gaseous GeBrI, name: bromoiodogermylene; ωB97X-D3(BJ); harmonic frequency 1 of 3 (lowest to highest) 93 cm^-1; harmonic frequency 2 of 3 (lowest to highest) 258 cm^-1; harmonic frequency 3 of 3 (lowest to highest) 301 cm^-1
one Ti atom on an ideal, vacancy-free InSe ML membrane (freestanding); HSE06+rVV10 on r2SCAN+rVV10 geometries (remark: the same calculation in r2SCAN+rVV10 missed its lab check; the highest hop lies on one face, not in the crossing); energy at the penetration transition state, referenced to the free atom -1.44 eV
aqueous conversion of [TiOCl3(OH)]²⁻ (distorted square pyramidal, singlet) to [TiOCl3(OH)(H2O)]²⁻ (octahedral, singlet), balancing H2O in the liquid state; ωB97M-V/SMD//B3LYP-D4 with no outer waters (remark: not checked against measurements); standard ΔG at 25 °C 6.8 kJ mol⁻¹
monoclinic HfO2(-111) hydroxylated to 2.3 bridged and 2.3 terminal OH groups/nm², surface O atom (bonded to H and Hf; accepting an H bond from O; level with the surface's top heavy atom; one of 3 alike); r2SCAN on r2SCAN+rVV10 geometries; ground-state QTAIM charge of O -1.27 e; Bader charge of O with the core hole (hole charge included) -0.77 e
layered hexagonal GaN doped with 50 cat% In, held flat, cell and ions relaxed to zero stress, single Ga24In24N48 SQS cell; r2SCAN+rVV10; volume per cation site 25.83 Å^3; lattice parameter ratio c/a 1.375
a 5-atom In cluster on monolayer WSe2, lowest form found, unreacted with the surface; r2SCAN+rVV10 (remark: this method missed its lab check; a larger cell may hold a lower, longer shape); per-atom dissociation energy of the supported cluster into isolated adatoms 0.79 eV; detachment energy of one atom to an isolated adatom 0.84 eV; energy released per atom on forming the adsorbed cluster from free gas-phase atoms (positive if exothermic) 1.70 eV; fragmentation energy into adsorbed clusters of 3 and 2 atoms 1.81 eV
bulk InAs (F-43m) in which 3.7% of the indium sites are occupied by tin (impurity density 6.6×10²⁰ cm⁻³), neutral dopants in a periodic supercell, lattice constants fixed at the undoped r2SCAN+rVV10 values, without SOC; LAK on r2SCAN geometries (remark: the same calculation in HSE06 missed its lab check); increase in the optical gap ΔEg,opt (undoped host, rigid bands, equal electron density) 1.333 eV; electron optical mass (pristine host, rigid-band model, same carrier concentration) 0.253 m₀; unscreened plasmon energy of the undoped host at matched electron density in the rigid-band approximation (RBA) 1.89 eV
the gas-phase reaction SbH2(NMe2) → SbH3 + MeN=CH2; ωB97M-V//PBE0-D3(BJ) (remark: not checked against measurements); ΔH^‡(298 K), single step 287.7 kJ mol⁻¹; ΔG‡ (298 K, 1 bar), one step 289 kJ mol⁻¹; ΔG‡ (500 K, 1 bar), one step 289 kJ mol⁻¹; ΔG‡ (700 K, 1 bar), one step 290 kJ mol⁻¹
HNMe2 adsorbed on Ge(100)-(2×1), with one Cl on each dimer atom, not dissociated, surface concentration 0.78E14 cm-2; ωB97M-V//r2SCAN+rVV10 (remark: not checked against measurements); adsorption energy (negative if bound) -0.60 eV
a-InGaZnO4 model prepared by cooling at 3 K/ps, O atom (bonded to 1 In and 3 Zn at 1.98 to 2.06 Å), quenched structure 2, no defects; r²SCAN (remark: such values missed their lab check; a learned potential made the glass); ¹⁷O C_Q -2.71 MHz; EFG asymmetry parameter η 0.70
α-quartz SiO2 (P3_221), N_O-Ga_Si pair, charge 0, spin 1, about C1 symmetry, nucleus: O with 1 Si at 1.59 Å and 1 Ga at 1.77 Å, 2.86 Å from the atom with the most spin; r2SCAN on HSE06 geometries; e²qQ/h for ¹⁷O -4.56 MHz; Voronoi spin population of the atom 0.018 electrons
Au (Fm-3m), nickel on the gold sublattice at the γus configuration for (111) slip by 1/6[11-2]; r²SCAN; Q_Bader(Ni), site nearest the fault plane 0.39 e; distance between nickel and its closest atom, for Ni on the site nearest the fault plane 2.767 Å; Bader charge of Ni far from the fault 0.39 e; dNN(Ni) far from the fault 2.845 Å; relaxation volume at a bulk-like site far from the fault plane -6.3 Å^3
paired Sc_Ga and V_N at the 180° DW on (21-30) in wz-GaN, IDB* domain wall, kink-to-kink distance 2½ cells, step carried by the kinks already present, charge +1, two-site defect at (0.333, 0.667, 0) and (-0.333, 0.333, 0) of the nonpolar parent unit cell, planar defect density of 1 per 87 Å² of wall; PBEsol on r2SCAN+rVV10 geometries (remark: not checked against measurements; uncorrected for its images' field, which can attract the wall); largest overall uphill energy for the domain wall to get past the defect, easier of the two directions 1.547 eV; overall DW propagation barrier across the defect site (harder direction) 1.547 eV
monoclinic ZrO2 (P2_1/c), point defect Te_O, 4-fold Zr-coordinated O site, mean distance 2.21 Å, total magnetic moment 1 μB for q = +3 and 0 μB for q = +2, metastable configuration for q = +2; r²SCAN (remark: it has rearranged away from the named sites; one charge is never the lowest (negative U); such energies were too low in their lab check); vertical emission energy for radiative capture of an electron by the defect in charge state +3 1.21 eV; vertical defect-to-conduction-band transition energy, initial charge +2 3.47 eV
the gas-phase dissociation NiCp(allyl)⁺ (rearranged) → Ni(allyl)⁺ + Cp; ωB97M-V//ωB97X-D3(BJ) (remark: not checked against measurements); dissociation energy D_0 3.72 eV
Mo(110) with adsorbed MoCl3; rev-vdW-DF2 (remark: this method missed its lab check on binding energies; some starts fell apart, so it may be short-lived); Gibbs adsorption energy within the harmonic approximation at 200 °C and 10 Pa -3.48 eV; Gibbs adsorption energy within the harmonic approximation at 300 °C and 10 Pa -3.19 eV; Gibbs adsorption energy within the harmonic approximation at 400 °C and 10 Pa -2.90 eV
(10-14)-oriented NiCl2 surface, reaction Ni* + 2 Cl* + 2 CH3CN(g) → Ni vacancy + NiCl2(CH3CN)2(g) at a top Ni atom (originally bonded to 5 Cl), in-plane supercell area: 1.44 nm2; r2SCAN+rVV10 (remark: not checked against measurements; another spin state is close in energy); overall energy of reaction per atom etched 1.64 eV
reaction SiClN(CH3)2* → N(CH3)2* + SiCl* on Si-terminated PtSi(011) (axes b < a < c); rev-vdW-DF2; length of the breaking N-Si bond in the transition state 2.74 Å; magnitude of the imaginary vibrational wavenumber at the saddle point, slab kept rigid 102 cm^-1; Bader charge on the adsorbate in the transition state (net) -0.15 e; zero-point energy contribution to the forward activation barrier -0.05 eV
intermediate structure of parallel bilayer MoS2 halfway between the AbA BcB and AbA CaC configurations, ε_biaxial = -1%, registry given bottom first, anions in caps; HSE06-D3(BJ) on r2SCAN+rVV10 geometries (remark: not checked against measurements; sensitive to the layer spacing, which this method didn't relax); relative energy with respect to AbA BcB stacking 24.59 meV per unit cell
wurtzite AlN co-doped with Zn (8.33% of cation sites) and Zr (8.33% of cation sites), (0001) film, +2% epitaxial strain, one Al40Zn4Zr4N48 SQS supercell; HSE06 on r2SCAN+rVV10 geometries (remark: this method missed its lab check); calculated VBM–CBM gap (counting any defect levels) 3.47 eV
amorphous Al2O3 with 7.2 OH per nm², reaction PhPO3H2 → PC6H6O3* + H* (PhPO3H2 = phenylphosphonic acid), 1.11 nm² cell, gas at 10 Pa; transition-state theory on ωB97M-V//r2SCAN+rVV10 (remark: r2SCAN+rVV10 missed its lab check on sticking probabilities; includes a surface proton's move; no saddle was found; one patch of a glass that a learned potential made; the product can fall back, so it assumes a further step that takes 1 s; the slab has a lower form); log10 of the site-normalized net reaction rate in s⁻¹ at 150 °C, with competing channels neglected 4.3; log10 of the site-normalized net reaction rate in s⁻¹ at 250 °C, with competing channels neglected 4.3; log10 of the site-normalized net reaction rate in s⁻¹ at 350 °C, with competing channels neglected 4.2; log10 of the site-normalized net reaction rate in s⁻¹ at 450 °C, with competing channels neglected 2.5
gaseous TiCpBr3⁻, doublet, anion of: tribromo(cyclopentadienyl)titanium; ωB97X-D3(BJ); θ_min(Br–Ti–Cp) 113 degrees; Br-Ti-Cp angle (max.) 122 degrees
diamond cubic Si (Fd-3m), v_Si-Sb_Si pair, at the global minimum of its migration energy profile; HSE06 (remark: a rival form or path lies close; the same calculation in r2SCAN missed its lab check); relaxation volume in charge state -1 with the Fermi level at the valence band maximum -12.0 Å^3; charge-state -1 relaxation volume, Fermi level pinned to the conduction band edge -9.2 Å^3
the reaction Ru(Me-amd)2(CO)2(g) → Ru(s) + 2 CH3NC(CH3)NCH2(g) + 2 CO(g) + H2(g), Me-amd: N,N'-dimethylacetamidinate; ωB97M(2) with measured sublimation enthalpies (remark: the same calculation in ωB97M-V missed its lab check); 298 K reaction enthalpy 3.92 eV